DFT results

Formula & Space group & System & Theory & Result \\
\hline
NaBa3BiO6 & R-3c, #167 & +2% uniaxial strain along [1-100], other dimensions held & DFT-LDA & average nearest-neighbor distance 2.291 Å; distance from sodium to the closest atom in its first coordination shell 2.457 Å; largest Na–ligand distance in the first coordination shell 2.479 Å \\
Sr2AlTaO6 & C2/m & +3% uniaxial strain along [010], other dimensions held & DFT (PBEsol) & average nearest-neighbor distance 2.098 Å; distance from tantalum to the closest atom in its first coordination shell 1.984 Å; largest Ta–ligand distance in the first coordination shell 1.999 Å \\
TaNb3O8 & Cmmm, #65 & +1.8% shear strain between [010] and [100] & r2SCAN meta-GGA & average nearest-neighbor distance 1.998 Å; distance from niobium to the closest atom in its first coordination shell 1.944 Å; largest Nb–ligand distance in the first coordination shell 2.177 Å \\
zincblende cadmium(II) telluride & - & +2.4% uniaxial strain along [110], other dimensions held & r2SCAN meta-GGA & average nearest-neighbor distance 2.857 Å; distance from cadmium to the closest atom in its first coordination shell 2.857 Å; largest Cd–ligand distance in the first coordination shell 2.869 Å \\
Li2PbSrH6 & P4/mmm, #123 & on the lattice of Li2BaSrH6 & DFT (PBEsol) & average nearest-neighbor distance 2.080 Å; ⟨d⟩ from the Pb site to its 12 NNs 2.746 Å \\
FePb2TaO6 & Fm-3m, #225 & +2% biaxial strain in the (111) plane, other dimensions held & DFT (PBEsol) & average nearest-neighbor distance 2.170 Å; distance from lead to the closest atom in its first coordination shell 2.827 Å; largest Pb–ligand distance in the first coordination shell 2.877 Å \\
YSc2AlN4 & I4/mmm, #139 & -3.6% uniaxial strain along [001], other dimensions held & DFT (PBE) & average nearest-neighbor distance 2.084 Å; distance from yttrium to the closest atom in its first coordination shell 2.306 Å; largest Y–ligand distance in the first coordination shell 2.306 Å \\
ZrSeTe & - & sheet, -2% uniaxial strain in its plane, at right angles to a shortest lattice vector & DFT (PBEsol) & average nearest-neighbor distance 2.725 Å; thickness d from the bottommost to the topmost atom 3.421 Å; distance from tellurium to the closest atom in its first coordination shell 2.884 Å; largest Te–ligand distance in the first coordination shell 2.901 Å; in-plane strain perpendicular to the loading direction 0.284 % \\
InGaO3 & R-3, #148 & +3.38% shear strain between [1-100] and [11-20] & DFT (PBE) & average nearest-neighbor distance 2.004 Å; distance from gallium to the closest atom in its first coordination shell 1.964 Å; largest Ga–ligand distance in the first coordination shell 2.110 Å \\
MgFeO3 & R-3 & +2% uniaxial strain along [0001], other dimensions held & DFT (PBEsol) & average nearest-neighbor distance 1.905 Å; distance from iron to the closest atom in its first coordination shell 1.877 Å; largest Fe–ligand distance in the first coordination shell 1.881 Å \\
Nb3CO2 & P-3m1, #164 & on the lattice of Nb3CN2 & DFT (PBEsol) & average nearest-neighbor distance 2.171 Å; ⟨d⟩ from the O site to its 6 NNs 2.245 Å \\
CuInPI & I212121, #24 & +4.5% shear strain between [010] and [001] & DFT (PBE) & average nearest-neighbor distance 2.451 Å; distance from iodine to the closest atom in its first coordination shell 2.786 Å; largest I–ligand distance in the first coordination shell 3.080 Å \\
sodium nickel dioxide (NaNiO2) & P21/c, #14 & +3% biaxial strain in the (001) plane, other dimensions held & DFT (PBEsol) & average nearest-neighbor distance 2.014 Å; distance from sodium to the closest atom in its first coordination shell 2.315 Å; largest Na–ligand distance in the first coordination shell 2.519 Å \\
MnFePd6 & P4/mmm, #123 & +1.5% biaxial strain in the (001) plane, other dimensions held & DFT (PBEsol) & average nearest-neighbor distance 2.726 Å; distance from manganese to the closest atom in its first coordination shell 2.748 Å; largest Mn–ligand distance in the first coordination shell 2.754 Å \\
Hf2Zr3O10 & I4/mmm, #139 & +2.25% biaxial strain in the (001) plane, other dimensions held & DFT (PBE) & average nearest-neighbor distance 2.238 Å; distance from oxygen to the closest atom in its first coordination shell 2.235 Å; largest O–ligand distance in the first coordination shell 2.247 Å \\
rhombohedral bismuth iron oxide & - & -2.25% biaxial strain in the (0001) plane, other dimensions held & DFT (PBE) & average nearest-neighbor distance 2.015 Å; distance from iron to the closest atom in its first coordination shell 1.937 Å; largest Fe–ligand distance in the first coordination shell 2.115 Å \\
strontium tin oxide (SrSnO3) & Pm-3m, #221 & on the lattice of SrRuO3 & DFT (PBEsol) & average nearest-neighbor distance 2.114 Å; ⟨d⟩ from the Sn site to its 6 NNs 1.953 Å \\
Hf3TiN4 & Pm-3m, #221 & +2% biaxial strain in the (111) plane, other dimensions held & r2SCAN meta-GGA & average nearest-neighbor distance 2.259 Å; distance from hafnium to the closest atom in its first coordination shell 2.259 Å; largest Hf–ligand distance in the first coordination shell 2.259 Å \\
RuNiGe4 & R-3m, #166 & +3% biaxial strain in the (11-20) plane, other dimensions held & DFT (PBEsol) & average nearest-neighbor distance 2.521 Å; distance from nickel to the closest atom in its first coordination shell 2.514 Å; largest Ni–ligand distance in the first coordination shell 2.550 Å \\
Ga2NP & P3m1 & +2% biaxial strain in the (0001) plane, other dimensions held & DFT (PBE) & average nearest-neighbor distance 2.111 Å; distance from gallium to the closest atom in its first coordination shell 1.987 Å; largest Ga–ligand distance in the first coordination shell 2.400 Å \\
platinum disulphide (PtS2) & - & ultrathin sheet, +2.4% biaxial strain in its plane & DFT (PBE) & average nearest-neighbor distance 2.419 Å; thickness d from the bottommost to the topmost atom 2.362 Å; distance from platinum to the closest atom in its first coordination shell 2.419 Å; largest Pt–ligand distance in the first coordination shell 2.419 Å \\
Zn8S7Se & Pm & +3% uniaxial strain along [010], other dimensions held & DFT (PBE) & average nearest-neighbor distance 2.381 Å; distance from sulfur to the closest atom in its first coordination shell 2.356 Å; largest S–ligand distance in the first coordination shell 2.405 Å \\
HfNb5N6 & C2/m & +1.5% uniaxial strain along [100], other dimensions held & DFT (PBE) & average nearest-neighbor distance 2.206 Å; distance from hafnium to the closest atom in its first coordination shell 2.173 Å; largest Hf–ligand distance in the first coordination shell 2.245 Å \\
Ba2ZrSnO6 & Fm-3m & on the lattice of Ba2TiSnO6 & DFT (PBEsol) & average nearest-neighbor distance 2.186 Å; ⟨d⟩ from the Zr site to its 6 NNs 2.032 Å \\
Sn2Ge5Si & P3m1 & +1.2% shear strain between [0001] and [11-20] & r2SCAN meta-GGA & average nearest-neighbor distance 2.505 Å; distance from silicon to the closest atom in its first coordination shell 2.494 Å; largest Si–ligand distance in the first coordination shell 2.612 Å \\
Sn2SSe & - & ultrathin sheet & DFT (PBEsol) & average nearest-neighbor distance 2.628 Å; thickness d from the bottommost to the topmost atom 2.756 Å; unit cell dimension a 4.134 Å; unit-cell edge length b 4.229 Å; average distance from the Sn site to its first coordination shell 2.827 Å \\
Ba2HfReO6 & P4/mmm, #123 & +1.12% shear strain between [110] and [001] & DFT (PBE) & average nearest-neighbor distance 2.221 Å; distance from oxygen to the closest atom in its first coordination shell 2.053 Å; largest O–ligand distance in the first coordination shell 2.122 Å \\
Mg2ZnO3 & C2/m, #12 & -3% biaxial strain in the (001) plane, other dimensions held & DFT (PBEsol) & average nearest-neighbor distance 2.048 Å; distance from magnesium to the closest atom in its first coordination shell 2.042 Å; largest Mg–ligand distance in the first coordination shell 2.092 Å \\
copper difluoride (CuF2) & Pbca, #61 & +1% uniaxial strain along [100], other dimensions held & r²SCAN+D3(BJ) & average nearest-neighbor distance 1.902 Å; distance from fluorine to the closest atom in its first coordination shell 1.902 Å; largest F–ligand distance in the first coordination shell 1.908 Å \\
C14 Laves phase TiFe2 & - & +3% uniaxial strain along [11-20], other dimensions held & DFT (PBEsol) & average nearest-neighbor distance 2.434 Å; distance from iron to the closest atom in its first coordination shell 2.275 Å; largest Fe–ligand distance in the first coordination shell 2.447 Å \\
NiCoO2 & R-3m, #166 & on the lattice of PtCoO2 & DFT (PBE) & average nearest-neighbor distance 1.945 Å; ⟨d⟩ from the Ni site to its 2 NNs 1.944 Å \\
Ge3Pb5O8 & Imm2, #44 & on the lattice of Cd3Pb5O8 & DFT (PBEsol) & average nearest-neighbor distance 2.218 Å; ⟨d⟩ from the Ge site to its 4 NNs 2.138 Å \\